| Compound | Space group | Method | Result |
|---|---|---|---|
| YScCSe | P63mc | HSE06 | volume 18.2 Å³ per atom |
| Li2InGaSe2Te2 | C2 | SevenNet-l3i5 (machine-learned potential) | shear modulus (Hill average) 12.44 GPa; Young's modulus (Hill average) 32.44 GPa; Poisson's ratio (Hill average) 0.303; longitudinal speed of sound in a polycrystal 3.173 km/s; transverse speed of sound in a polycrystal 1.685 km/s; elastic Debye temperature 182.6 K |